Simulation summary

formula	space group	functional	formation enthalpy [eV atom⁻¹]
AlRbTe4Th	P2_1/m, monoclinic	r2SCAN+rVV10	-1.13
Ni8GeSi2	Immm	r2SCAN meta-GGA	-0.36
I3IrTe6	R-3c, rhombohedral	r2SCAN+rVV10	-0.21
Br6KPu2	P-31m, trigonal	r2SCAN+rVV10	-1.93